DFT results

## LaCuSe$_2$ (No. 12)
r²SCAN results
mean distance from the La site to its 9 nearest neighbours: 3.168 Å